Calculated properties

Task: estimate the r2SCAN result for rhombohedral Rh3Zn4 in R-3.
Answer: mean Bader charge on rhodium atoms -0.54 e and mean Bader charge on zinc atoms 0.40 e

Task: estimate the r²SCAN+rVV10 result for tetragonal Cs2CeS2Cl2 in I4/mmm.
Answer: mean Bader charge on cesium atoms 0.85 e, mean Bader charge on cerium atoms 2.01 e, mean Bader charge on sulfur atoms -1.08 e and mean Bader charge on chlorine atoms -0.77 e

Q: What does r2SCAN give for hexagonal Al2(SeO3)3 in P6_3/m?
A: The mean Bader charge on aluminum atoms is 2.61 e, the mean Bader charge on selenium atoms is 2.16 e and the mean Bader charge on oxygen atoms is -1.30 e.

Q: What does r2SCAN give for monoclinic K3Sb2(NO3)2F7 in C2/m?
A: The mean Bader charge on potassium atoms is 0.91 e, the mean Bader charge on antimony atoms is 2.20 e, the mean Bader charge on nitrogen atoms is 0.89 e, the mean Bader charge on oxygen atoms is -0.59 e and the mean Bader charge on fluorine atoms is -0.76 e.